First-principles data

When GaMg5 in R32 is calculated with DFT (r2SCAN), the c-axis resistivity scaling figure of merit (ρ0λ) is 10.86 10⁻¹⁶ Ω m².

We ran DFT (PBEsol) on Al3Ni2Pt in Cmmm and found that its lowest zone-center optical phonon frequency (negative if imaginary) is 90.11 1/cm.

We ran DFT (r2SCAN) on MgZrTiO5 in Cmc21 (at 8 GPa) and found that its mean atomic volume is 12 Å3/atom.

We ran PET-OMat-S (machine-learned potential) on BeHg3Te4 in P-43m and found that its enthalpy of formation is -0.2 eV per atom.

We ran hybrid DFT (HSE06) on ZrNbRe2 in P4/mmm and found that its density of states within about 0.2 eV of the Fermi energy is 0.478 states/eV per atom and its avg. Fermi velocity vF is 6.219 10⁵ m/s.

When Se3W in Pm-3m (+1.6% biaxial strain in the (001) plane) is calculated with GFN1-xTB (tight binding) (remark: without LO-TO splitting), the highest Γ-point phonon frequency is 274 1/cm.

We ran PET-OMat-S (machine-learned potential) on Nb5Ru in P4/mmm (+0.8% uniaxial strain along [100]) and found that its lowest zone-center optical phonon frequency (negative if imaginary) is 73.48 1/cm.

When CoLi2O2S2Sr2 in I4/mmm (-0.75% uniaxial strain along [001]) is calculated with DFT (LDA), the calculated bandgap is 0.0 eV.

When Hf2CrN in R-3m is calculated with hybrid DFT (HSE06), the mean atomic volume is 16 Å3/atom.

When MgMoN2 in P63/mmc is calculated with TPSSh, the calculated bandgap is 1.2 eV.

We ran DFT (PBEsol) on CdCu2O4Zn in I-42m and found that its lowest zone-center optical phonon frequency (negative if imaginary) is 100.0 1/cm.

When YAgSn in P-6m2 is calculated with DFT (r2SCAN), the density of states within about 0.4 eV of the Fermi energy is 0.296 states/eV per atom, the intraband plasma frequency ωp (isotropic average) is 1.740 eV, the basal-plane Drude plasma energy ħω_p is 1.942 eV, the ωp ∥ c is 1.241 eV, the ρ0λ averaged over transport directions is 75.61 10⁻¹⁶ Ω m² and the product of resistivity and electron mean free path in the ab plane is 62.78 10⁻¹⁶ Ω m².

We ran hybrid DFT (HSE06) on C4TaV2W in P3m1 (remark: doubtful: it includes the strain energy of another functional's geometry) and found that its enthalpy of formation is -0.2 eV per atom.

When BiGaO3 in R3c is calculated with DFT (PBEsol), the mean atomic volume is 12 Å3/atom.

We ran DFT (PBEsol) on Cs2Ga2BrCl5 in P1 (+1% biaxial strain in the (001) plane) and found that its energy relative to the unstrained structure is 0.432 meV per atom and its avg. in-plane stress (+ = tension) is 0.189 GPa.

We ran hybrid DFT (HSE06) on Ta2NbWGe2Si6 in I4mm (remark: doubtful) and found that its alloy formation enthalpy from the P4mm parent compounds TaWGeSi3 and TaNbGeSi3 is -2.249 meV per atom.

When TaNb2Sb3 in Imm2 (at 3 GPa) is calculated with DFT (PBEsol) (remark: without LO-TO splitting), the highest Γ-point phonon frequency is 254 1/cm.

We ran DFT (r2SCAN) on AsCd2P3Si2 in C2 (remark: without LO-TO splitting) and found that its highest Γ-point phonon frequency is 475 1/cm.

We ran PET-OMAD-S (machine-learned potential) on MoNbP3Ta in R3 and found that its mean atomic volume is 15 Å3/atom.

We ran hybrid DFT (HSE06) on AlGaN2 in R-3m and found that its calculated bandgap is 3.8 eV.

We ran DFT (LDA) on As3Ga4P in Cm (remark: doubtful: it includes the strain energy of another functional's geometry) and found that its alloy formation enthalpy from the P63mc parent compounds GaAs and GaP is 5.960 meV per atom.

We ran hybrid DFT (HSE06) on Al6N5P in P31m (remark: doubtful: it includes the strain energy of another functional's geometry) and found that its enthalpy of formation is -1.2 eV per atom.

When LaNi4Pd in Cmmm is calculated with rev-vdW-DF2 (remark: doubtful: it includes the strain energy of another functional's geometry), the enthalpy of formation is -0.4 eV per atom.

When CaHfO3 in R-3 is calculated with B1WC, the calculated bandgap is 6.5 eV.

We ran DFT (r2SCAN) on CdLiNbPt in F-43m and found that its calculated Eg (direct) is 1.015 eV.

When BiCu4Pd in F-43m is calculated with DFT (PBEsol), the bulk modulus B0 is 136 GPa.

When NbO4Sc in Pnc2 is calculated with RPA@r2SCAN, the enthalpy of formation is -3.3 eV per atom.

When AgGeNS in C2/c is calculated with DFT (r2SCAN) (remark: doubtful), the mh* (harmonic average over directions) is 2.132 m0.

When B2CTe in I-42d is calculated with DFT (r2SCAN), the ρ is 5.804 g/cm^3, the average nearest-neighbor distance ⟨dNN⟩ is 1.855 Å, the lattice parameter a is 4.586 Å, the unit-cell parameter c is 8.772 Å and the mean Te-site bond distance (CN = 4) is 2.295 Å.

When Hf3S4Se2 in P31m is calculated with vdW-DF3-opt1, the enthalpy of formation is -1.6 eV per atom.

When Au2Si2Y in I4/mmm is calculated with BEEF-vdW, the calculated bandgap is 0.0 eV.

When CdHgZn2Te4 in Amm2 is calculated with PET-OMat-S (machine-learned potential), the enthalpy of formation is -0.4 eV per atom.